Calculations on an In atom (neighbours O at 2.16, 2.17, 2.20, 2.27, 2.33 and 2.33 Å; nearest metal In at 3.31 Å; 2.8 Å from the defect) at interstitial H (charge +1; as a hydroxyl; nearest metals In at 2.7 Å, In at 2.7 Å, In at 2.8 Å, Ga at 3.1 Å and In at 3.5 Å) in non-crystalline In-Ga oxide of metal composition In:Ga = 3:1 with LAK on r²SCAN geometries (remark: such values missed their lab check, which had only other elements; a learned potential made the glass) yield a ¹¹⁵In C_Q of 158 MHz and a ηQ of 0.51.
With DFT (PBEsol), we obtain for diffusion of the interstitial H along the coincidence interface of Si-terminated CoSi2(111) with N-terminated WC-type TaN(0001) (7:12 heterointerface supercell, azimuthal angle 10.9°, misfit strain of -2.2% and -2.2% accommodated in TaN) (remark: the same calculation in r2SCAN missed its lab check; an idealized interface; a lower structure may exist; the clean interface may be only metastable) a ΔEm ([-101]) of 1.06 eV, a ΔEm ([1-21]) of 1.06 eV, a lowest-direction migration energy relative to bulk of 0.76 eV and a migration barrier in the easiest direction minus the bulk's, plus the segregation energy of -0.02 eV.
With LAK on r²SCAN geometries, we obtain for a Zn atom (bonded to 4 O at 1.89 to 1.99 Å) in amorphous In-Ga-Zn oxide (In:Ga:Zn = 10:1:1) (defect-free, quenched sample 7) (remark: such values missed their lab check; a learned potential made the glass) a C_Q(⁶⁷Zn) of 30.8 MHz.
Calculations on the reaction Pt(CH3)2(cod)(g) + 5/2 chd(g) → Pt(s) + 7/2 C6H6(g) + C2H4(g) + C2H2(g) + 11/2 H2(g) (chd: 1,3-cyclohexadiene, cod: 1,5-cyclooctadiene) with RPBE//rev-vdW-DF2 (remark: this method missed its lab check, putting depositions too far uphill) yield a reaction energy (electronic) of 2.05 eV, a reaction Gibbs energy at 200 °C with all gaseous species at partial pressures of 1 bar of -3.94 eV, a reaction Gibbs energy at 300 °C with all gaseous species at partial pressures of 1 bar of -4.92 eV and a reaction Gibbs energy at 400 °C with all gaseous species at partial pressures of 1 bar of -5.92 eV.
Calculations on a surface Zn atom (bonded to 4 O, and to I of the adsorbate; 1.1 Å below the adsorbate-free surface's top heavy atom) beside the adsorbed product of the step O-H* + SnI4 → O-SnI3* + HI on hydroxylated (0001) surface of wurtzite ZnO with 5.6 bridging OH groups per nm² (adsorbed at a surface density of 0.92 × 10¹⁴ per cm²) with HSE06 ΔSCF on r²SCAN+rVV10 geometries (remark: its lab check passed, but had no case like this; the slab has an unscreened polarization field; the slab's own field lowers the top's lines by roughly 0.2 eV against the substrate's; the product may have lower forms) yield a Zn 2p3/2 BE shift from the substrate signal of 0.46 eV.
With rev-vdW-DF2, we obtain for CH3 adsorbed on Al-terminated RuAl(100) precovered with 2.5 Me-amd per nm² (1.61 nm² cell, Me-amd: N,N'-dimethylacetamidinate) a closest C(ads)–Al(surf) contact of 2.03 Å and an internal C-H bond length of the adsorbate of 1.10 Å.
With rev-vdW-DF2, we obtain for the band of the umbrella of CH3 bonded to Si (3 modes per cell) at the reacting site before the step SiMe3* → SiMe2* + Me* (earlier: SiMe3(NMe2) dissociates at its bond to NMe2) on bare aluminum (111) substrate (1.1 nm² per periodic cell) (remark: such values missed their lab check in r2SCAN+rVV10) a harmonic band position averaged over modes with intensities as weights of 1220 cm-1.
Calculations on the nickel interstitial in cubic indium(III) phosphide (space group F-43m, no. 216) (q = +1, 1 unpaired spin, without phonon-carrier scattering) with PBEsol (partly with r²SCAN force constants) + T-matrix and Boltzmann transport (remark: the same calculation in r2SCAN missed its lab check on dopants that give free carriers; the defect's scattering is probably a little low; leaves out scattering by the defect's spin or reorientation; from a small supercell, whose images affect the defect strongly; sensitive to a small gap between the defect's levels) yield a κL at 300 K with 1 × 10¹⁷ defects/cm³ of 50.9 W/m-K, a lattice thermal conductivity at 300 K for a defect concentration of 1 × 10¹⁸ cm⁻³ of 48.9 W/m-K, a lattice heat conductivity for 1 × 10¹⁹ defects per cubic centimeter at 300 K of 37.9 W/m-K, a κ_latt(300 K) at a defect concentration of 1×10²⁰ cm⁻³ of 20.0 W/m-K and a κL at 300 K with 1 × 10²¹ defects/cm³ of 9.47 W/m-K.
Calculations on the reaction cyclo[C(CH2CH3)(SiCl2)CHCHCHCH]* → cyclo[C(CH2CH3)(SiCl)CHCHCHCH]* + Cl* on Co/Si-terminated CoSi2(110) with harmonic transition-state theory on r²SCAN+rVV10//rev-vdW-DF2 (remark: the same calculation in rev-vdW-DF2 missed its lab check on barriers) yield a log10 of the forward rate constant in s⁻¹ at 200 °C of 9.4, a log10 of the forward rate constant in s⁻¹ at 300 °C of 10.0, a log10 of the forward rate constant in s⁻¹ at 400 °C of 10.5 and a log₁₀(k_−1/s⁻¹), reverse step, per site with θ = 1 for each reacting adsorbate, T = 300 °C of 9.6.
With optB86b-vdW on r²SCAN geometries, we obtain for Re on Al's site in Al3Sc (space group Pm-3m) (remark: not checked against measurements) a dissolution energy of Re with elemental bulk Re and Al as reference states of 0.61 eV.
Calculations on the fcc Cu(111) / 12 B atoms per nm² / fcc Cu(111) junction (listed from the bottom up, close-packed rows parallel, the two leads aligned) with r²SCAN + Landauer transport (remark: this method missed its lab check on sharp joins of pure metals; an idealized interface; a lower structure may exist) yield a Sharvin-corrected specific resistance of 0.468 fΩ m², an electron reflection coefficient R (mean) of 34.3 % and a Landauer conductance per unit area of 0.7330 ×10¹⁵ S/m².
Calculations on the aqueous equilibrium [Sr(C6H5O7)(H2O)5]⁻ ⇌ [Sr(C6H5O7)(OH)(H2O)4]²⁻ + H⁺ (ligand, in any protonation state: citrate) with ωB97M-V/C-PCM//B3LYP-D4 with no outer waters and a literature proton hydration energy (remark: the same calculation in ωB97M-V/SMD missed its lab check) yield a pK_a at 25 °C of 15.9.
With r²SCAN+rVV10, we obtain for cation-deficient wurtzite ZnO with 2.08% of cation sites vacant to compensate Al on 4.17% of cation sites (zero external stress, random alloy modelled by one Zn45Al2O48 SQS) a cell volume normalized per cation site of 23.22 Å^3, a c/a lattice parameter ratio of 1.610 and an average internal structural parameter u of 0.3804.
With r2SCAN meta-GGA, we obtain for Al on Ga's site next to Si on Ga's site in wurtzite GaN (space group P63mc) (charge +1, Cs symmetry, local vibrational mode: the 8th highest of 9 found about its light atoms, in a phonon gap) (remark: further local modes may be missing) a fraction of the mode's kinetic energy localized on the defect's Al atom of 0.43, a fraction of the mode's kinetic energy localized on the defect's Si atom of 0.07, a fraction of the mode's kinetic energy on one N atom 1.88 Å from the defect Al atom of 0.05, a fraction of the mode's kinetic energy on one N atom 1.90 Å from the defect Al atom of 0.04 and a vibration angle of the defect's Al atom with respect to the c-axis of 47 °.
With PBEsol ΔSCF on r²SCAN geometries, we obtain for Al on In's site next to Zr on In's site in bixbyite In2O3 (space group Ia-3) (charge +1, on the In site with 6 O at 2.18 Å and the In site with 6 O at 2.13 to 2.23 Å, atom: O with 1 Al at 2.03 Å, 1 Zr at 2.08 Å and 2 In at 2.30 to 2.32 Å, 2.0 Å from the defect) (remark: such values missed their lab check) an O 1s XPS chemical shift relative to the defect-free host of 0.37 eV.
With PBEsol ΔSCF on r²SCAN+rVV10 geometries, we obtain for a Si atom (in SiH; bonded to H, and to 3 Co of the surface) of the adsorbed product of the step SiH3* → SiH2* + H* (earlier: SiH4 dissociates at its bond to H) on bare Co(0001) (coverage 1.19 per nm²) (remark: not checked against measurements; the product may have lower forms) a work-function-corrected Si 2p3/2 binding energy shift vs. Si with 4 bonded H neighbours in SiH4 vapour (Φ of the adsorbate-free surface added) of -2.55 eV.
With r²SCAN+rVV10, we obtain for a 6-layer WSe2 stack with AbA CaC AbA BcB AbA BcB stacking (site letters run upward through the stack, cations lowercase and anions uppercase) a lattice parameter fixed to that of the isolated monolayer of 3.303 Å, a ΔV (top vacuum − bottom vacuum) of -48.9 mV and a 2D polarization Pz (+z upward, normal to the layers) of -0.433 pC/m.
With r2SCAN meta-GGA, we obtain for C_i near SiO2/4H-SiC on the polar (0001) and (0001̄) faces (model 3) (5.0 Å into the amorphous SiO2 from interface 2, the C face, (000-1), of 4H-SiC against SiO2, bonded to 1 O + 1 Si at charge +2, bonded to 1 O + 2 Si at charge -2, Fermi level at the VBM of 4H-SiC, against graphite) (remark: one site in one model; includes a wider rearrangement of the stack; the defect moves or rebonds away from this site; not checked against measurements) a formation energy for a defect charge of -2 of 11.23 eV.
Calculations on zirconium incorporated on the aluminum sublattice complexed with sulfur incorporated on the nitrogen sublattice in 2H-aluminium nitride (lowest-energy configuration for each charge state) with HSE06 hybrid DFT (remark: not checked against measurements) yield a change in defect formation energy at -1.5% volumetric strain under hydrostatic deformation, charge state +1, Fermi level at the VBM of 429 meV, a change in defect formation energy at +1.5% volumetric strain under hydrostatic deformation, charge state +1, Fermi level at the VBM of -416 meV, a formation energy at -2% (001) biaxial strain relative to the unstrained crystal, charge state +1, Fermi level at the valence band maximum of 837 meV, a formation energy at +2% (001) biaxial strain relative to the unstrained crystal, charge state +1, Fermi level at the valence band maximum of -783 meV, a ΔE_form (-1% strain, uniaxial stress ∥ [100], q = +1, EF at VBM, most stable orientation) of 118 meV and a ΔE_form (+1% strain, uniaxial stress ∥ [100], q = +1, EF at VBM, most stable orientation) of -164 meV.
Calculations on a gallium monovacancy complexed with carbon incorporated on the arsenic sublattice in zinc-blende gallium(III) arsenide (M_tot = 0 μ_B at q = 0, M_tot = 1 μ_B at q = -1, metastable state at q = -1) with HISS (remark: the same atoms are lower as another defect; the pair isn't bound at some charges; such barriers missed their lab check, and real ones can be far lower) yield a classical barrier to electron trapping by the defect in charge state 0, from configuration-coordinate curves of 0.01 eV, a Marcus electron-capture barrier, q = 0 of 0.01 eV and an activation barrier for capture of a hole at charge -1, Marcus model of 0.44 eV.
With rev-vdW-DF2, we obtain for the band of the Si-O stretch of OH bonded to Si (mixed with the bend of OH bonded to Si; motion of the slab's own bonds; 5 modes per cell) at the reacting site before the step O-H* + SiH2I2 → O-SiH2I* + HI on (101) surface of α-cristobalite SiO2 with 4.9 Q³ silanols/nm² (1.6 nm² per periodic cell) (remark: not checked against measurements) an out-of-plane IR intensity per cell of 320 km/mol.
Calculations on the reaction Ti(N(CH3)2)3(Cp)* + H* → Ti(N(CH3)2)2(Cp)* + HN(CH3)2* on Si-terminated TiSi(210) (axes b < c < a) with RPBE//rev-vdW-DF2 (remark: only an estimate, as no saddle converged; further bonds break past the saddle) yield an activation energy relative to the separately adsorbed reactants of 2.15 eV.
With r²SCAN ΔSCF on r²SCAN+rVV10 geometries, we obtain for a surface W atom (bonded to 10 W, and to 2 C and Mo of the adsorbate; 0.1 Å above the adsorbate-free surface's top heavy atom) beside intact adsorbed Mo(C6H6)2 on bare W(110) (coverage 0.88 per nm²) (remark: its lab check passed, but had no case like this; partly dissociated, with a bond stretched by over 18%) a binding energy of the W 4f7/2 photoemission line (zero at the Fermi level, calibrated using one measured line) of 31.36 eV, a W 4f7/2 BE shift from the substrate signal of -0.03 eV, a W 4f7/2 BE shift from the substrate line (initial-state part only) of 0.08 eV and a final-state contribution to the W 4f7/2 core-level shift relative to the substrate peak of -0.11 eV.
With HSE06 hybrid DFT, we obtain for platinum incorporated on the silicon sublattice in 4H-carborundum (space group P6_3mc, no. 186) (4H polytype, charge +1, spin 1/2, on the hexagonal site of Si, about Cs symmetry, nucleus: Si with 4 C at 1.87 to 1.88 Å, 3.14 Å from the atom with the most spin, mean of 2 alike) (remark: the isotropic part lacks core polarization) a ²⁹Si a_iso of -14.7 MHz and an anisotropic part b of the silicon-29 hyperfine interaction (where A∥ = a + 2b) of -1.56 MHz.